compound; case; method; remark; infrared intensity (per cell, field normal to the surface) [km/mol]
Si(110) surface with all other sites capped by H; "band of the wag of SbH2 bonded to Si (mixed with the motion of the slab's own bonds; one mode per cell) at the reacting site after the step SbH3(g) → SbH2* + H* (at two bonded surface atoms (bare Si and bare Si)), 1.3 nm² cell"; r²SCAN+rVV10; "not checked against measurements; this method's intensities are noisy on Si and Ge, and weak ones by twofold or more; the product may have lower forms"; 5.7